{"formula": "GaAs (F-43m) with Sc replacing 1.56% of the Ga atoms (3.4×10²⁰ cm⁻³)", "case": "without spin-orbit coupling, periodic arrangement of neutral dopant atoms, undoped bulk r2SCAN cell dimensions", "xc": "r2SCAN", "remark": "not checked against measurements", "calculated energy gap of the pure host crystal [eV]": 0.925, "energy separation of filled and empty bands in the doped crystal at the calculated k-points [eV]": 0.988}
{"formula": "reaction Al(CH3CH(CH2)CH3)(acac)* → Al(CH3CH(CH2)CH3)* + acac* on Al/Cu-terminated η2-CuAl(001) (axes b < c < a)", "case": "acac: acetylacetonate", "xc": "rev-vdW-DF2", "remark": "this method missed its lab check", "transition-state energy relative to the adsorbed reactant [eV]": 1.75}